Relaxed structures from a DFT study of interstitial F at the coincidence interface of Si-terminated CoSi2(111) with two sheets of graphene

They can include metastable forms and reference structures, such as a clean host or a free molecule. Learned potentials proposed many of the starting structures, and made any amorphous part.

A periodic cell (Co32FSi64), relaxed in r2SCAN+rVV10:
97
Lattice="10.6141 0 0 0 10.6141 0 0 0 10.6141" pbc="T T T"
F 5.823 10.492 0.577
Si 9.123 3.858 1.243
Si 1.167 6.51 1.249
Si 9.123 6.516 1.245
Si 1.141 1.208 1.268
Si 9.155 1.192 1.271
Si 1.164 3.868 1.251
Si 3.824 3.889 1.271
Si 6.459 3.885 1.257
Si 3.823 6.486 1.274
Si 6.46 6.49 1.255
Si 1.141 9.169 1.27
Si 9.156 9.185 1.268
Si 3.683 1.316 1.365
Si 6.628 1.323 1.419
Si 3.684 9.06 1.367
Si 6.629 9.051 1.422
Co 5.144 2.485 2.568
Co 10.453 2.539 2.573
Co 2.493 5.188 2.585
Co 7.784 5.188 2.564
Co 10.454 7.838 2.573
Co 5.142 7.89 2.569
Co 2.523 10.496 2.584
Co 7.846 10.494 2.658
Si 1.164 1.209 3.911
Si 9.168 1.225 3.94
Si 1.148 3.876 3.9
Si 3.827 3.865 3.906
Si 6.463 3.862 3.9
Si 9.131 3.877 3.882
Si 1.149 6.5 3.901
Si 3.828 6.511 3.904
Si 6.462 6.514 3.903
Si 9.132 6.499 3.879
Si 1.165 9.169 3.909
Si 9.167 9.151 3.943
Si 3.819 1.206 3.958
Si 6.476 1.197 3.954
Si 3.818 9.173 3.959
Si 6.478 9.178 3.953
Co 2.466 2.567 5.217
Co 7.825 2.572 5.216
Co 5.145 5.187 5.242
Co 10.437 5.19 5.243
Co 2.467 7.811 5.216
Co 7.827 7.803 5.217
Co 10.479 10.496 5.264
Co 5.149 10.495 5.351
Si 3.751 1.28 6.508
Si 6.545 1.278 6.493
Si 3.752 9.098 6.509
Si 6.542 9.097 6.493
Si 1.178 1.212 6.571
Si 9.137 1.213 6.558
Si 1.158 3.873 6.571
Si 3.817 3.863 6.558
Si 6.468 3.869 6.56
Si 9.134 3.863 6.579
Si 1.161 6.503 6.57
Si 3.816 6.513 6.56
Si 6.469 6.507 6.558
Si 9.134 6.515 6.584
Si 1.179 9.167 6.573
Si 9.14 9.162 6.557
Co 5.141 2.472 7.876
Co 10.458 2.524 7.899
Co 2.505 5.188 7.893
Co 7.79 5.188 7.897
Co 5.141 7.903 7.877
Co 10.462 7.853 7.901
Co 2.572 10.498 7.885
Co 7.747 10.494 7.868
Co 5.161 10.495 8.089
Si 6.631 1.373 9.092
Si 6.633 9.002 9.091
Si 1.17 1.207 9.206
Si 9.153 1.201 9.207
Si 3.736 1.286 9.222
Si 1.17 3.861 9.219
Si 3.818 3.868 9.202
Si 6.47 3.88 9.207
Si 9.125 3.86 9.229
Si 1.17 6.516 9.222
Si 3.82 6.507 9.2
Si 6.469 6.495 9.21
Si 9.126 6.515 9.226
Si 3.735 9.091 9.219
Si 1.173 9.172 9.205
Si 9.152 9.175 9.209
Co 5.142 5.187 10.525
Co 10.458 5.188 10.539
Co 10.459 10.495 10.526
Co 2.508 2.529 10.56
Co 7.773 2.5 10.557
Co 2.513 7.85 10.559
Co 7.775 7.875 10.557
